DFT results

compound	symmetry	method	remark	formation energy from the elements [eV atom⁻¹]
RhCuAg4	Pmmm	HSE06	-	0.13
Ga5PSb4	Imm2, orthorhombic	PBEsol+D3(BJ)	doubtful: it includes the strain energy of another functional's geometry	-0.09
YScAlN3	P3m1, trigonal	PET-OMAD-S (machine-learned potential)	-	-1.64
AlSc2In	Pmmm, orthorhombic	WC	-	-0.47
BaCu2Si	P63/mmc, hexagonal	r2SCAN	-	-0.30
ScPdGe	P-62m, hexagonal	r2SCAN	-	-0.99
Sc2N	P63mc, hexagonal	MACE-MPA-0 (machine-learned potential)	-	-1.29
FeRhPt4	Amm2	vdW-DF-C09	doubtful: it includes the strain energy of another functional's geometry	-0.07
LaAuAl6	P4/mmm, tetragonal	PBEsol	-	-0.38
In2Ga3N3Sb2	R3m, rhombohedral	PBEsol	-	-0.07
Sr2ZnAl7	P-4m2	r2SCAN	-	-0.28
Zr6Ta3IrRh2	Cmmm, orthorhombic	r2SCAN+D3(BJ)	-	-0.42
Tl2HgTe2	P21/m	HSE06	doubtful: it includes the strain energy of another functional's geometry	-0.13
RbPS3	Immm, orthorhombic	LDA	doubtful: it includes the strain energy of another functional's geometry	-0.77
ScCu2Ga3	P6/mmm, hexagonal	r2SCAN+SOC	-	-0.31
LaP2O4I	P4/mmm, tetragonal	HSE06	doubtful: it includes the strain energy of another functional's geometry	-1.39